DFT results

r2SCAN+rVV10 gives a polar orthorhombic Hf0.5Zr0.5O2(111) thin film (space group Pca2_1) with platinum (111) top and bottom electrodes shorted together (6 cation planes thick, ordered alloy, fcc Pt strained to fit the film, abrupt single-domain model, polarization counted from cubic fluorite, with Nb in place of all the outermost cations and 1/2 O added for each outermost cation at its top interface, polarized away from the top interface, planes counted from the interface that the polarization points away from) (remark: not checked against measurements; an electrode reconstructed) an out-of-plane polar cation-anion offset in cation plane 1 of 0.03 Å, an out-of-plane polar cation-anion offset in cation plane 2 of 0.17 Å, an out-of-plane polar cation-anion offset in cation plane 3 of 0.18 Å, an out-of-plane polar cation-anion offset in cation plane 4 of 0.19 Å, an out-of-plane polar cation-anion offset in cation plane 5 of 0.18 Å and an out-of-plane polar cation-anion offset in cation plane 6 of 0.25 Å.

r2SCAN+rVV10 predicts that a zero-bias junction of w-ZnO(0001) with Ti-terminated TiN(111) on both sides (8 cation planes thick, rock-salt TiN strained to fit the film, single domain, planes counted from the interface that the polarization points away from) (remark: not checked against measurements; an interface reacted) has an out-of-plane polar cation-anion offset in cation plane 1 of 1.12 Å, an out-of-plane polar cation-anion offset in cation plane 2 of 0.72 Å, an out-of-plane polar cation-anion offset in cation plane 3 of 0.66 Å, an out-of-plane polar cation-anion offset in cation plane 4 of 0.64 Å, an out-of-plane polar cation-anion offset in cation plane 5 of 0.63 Å and an out-of-plane polar cation-anion offset in cation plane 6 of 0.62 Å.